Within DFT-r2SCAN, a Mg–Nb defect pair (Mg<sub>Hf</sub>–Nb<sub>Hf</sub>) in monoclinic HfO<sub>2</sub> (ground-state structure at each charge state q) (remark: the pair may not be bound; the supercell may bias an open shell's anisotropy; not checked against measurements) is found to have a lowest eigenvalue of the elastic dipole tensor in charge state -3, with the Fermi level at the VBM (positive for lattice expansion) of -0.7 eV, a middle principal elastic dipole moment at charge -3, Fermi level at VBM (sign convention: positive expands the crystal) of 3.4 eV and a largest elastic dipole eigenvalue at charge -3, Fermi energy at the valence-band maximum (positive if the lattice expands) of 14.3 eV. Within DD-r2SCAN, an Y–vacancy defect pair (Y<sub>Al</sub>–Va<sub>O</sub>) in sapphire (Al<sub>2</sub>O<sub>3</sub>) (ground-state structure at each charge state q) (remark: not checked against measurements) is found to have a lowest eigenvalue of the elastic dipole tensor in charge state 0 (positive for lattice expansion) of 8.5 eV, a second-largest principal component of the elastic dipole tensor for charge state 0 (positive if the defect expands the lattice) of 19.7 eV and a P<sub>1</sub> in the 0 charge state (elastic dipole principal values ordered P<sub>1</sub> ≥ P<sub>2</sub> ≥ P<sub>3</sub>, positive for dilatation of the crystal) of 20.9 eV. A Mg–Ti defect pair (Mg<sub>Si</sub>–Ti<sub>Si</sub>) in 4H-SiC (ground-state structure at each charge state q) was studied in DFT-r2SCAN (remark: the spin is unsure; not checked against measurements), where its lowest eigenvalue of the elastic dipole tensor in charge state 0 (positive for lattice expansion) equals 15.2 eV, its second-largest principal component of the elastic dipole tensor for charge state 0 (positive if the defect expands the lattice) equals 17.8 eV and its P<sub>1</sub> in the 0 charge state (elastic dipole principal values ordered P<sub>1</sub> ≥ P<sub>2</sub> ≥ P<sub>3</sub>, positive for dilatation of the crystal) equals 21.2 eV. A Li–Mg defect pair (Li<sub>Al</sub>–Mg<sub>Al</sub>) in AlN (ground-state structure at each charge state q) was studied in DFT-r2SCAN (remark: the pair may not be bound; not checked against measurements), where its lowest eigenvalue of the elastic dipole tensor in charge state -2, with the Fermi level at the VBM (positive for lattice expansion) equals -6.5 eV, its middle principal elastic dipole moment at charge -2, Fermi level at VBM (sign convention: positive expands the crystal) equals 21.6 eV and its largest elastic dipole eigenvalue at charge -2, Fermi energy at the valence-band maximum (positive if the lattice expands) equals 21.8 eV. A Zn–Zn defect pair (Zn<sub>Si</sub>–Zn<sub>Si</sub>) in Si (ground-state structure at each charge state q) was studied in DFT-r2SCAN, where its lowest eigenvalue of the elastic dipole tensor in charge state -2, with the Fermi level at the VBM (positive for lattice expansion) equals -5.8 eV, its middle principal elastic dipole moment at charge -2, Fermi level at VBM (sign convention: positive expands the crystal) equals 7.7 eV and its largest elastic dipole eigenvalue at charge -2, Fermi energy at the valence-band maximum (positive if the lattice expands) equals 7.7 eV. Within DFT-HSE06, Mn on Ga's site next to interstitial H in wurtzite GaN [P63mc] (in its lowest form at each charge) (remark: not checked against measurements) is found to have a lowest eigenvalue of the elastic dipole tensor in charge state +1, with the Fermi level at the VBM (positive for lattice expansion) of 4.7 eV, a middle principal elastic dipole moment at charge +1, Fermi level at VBM (sign convention: positive expands the crystal) of 10.8 eV and a largest elastic dipole eigenvalue at charge +1, Fermi energy at the valence-band maximum (positive if the lattice expands) of 12.2 eV.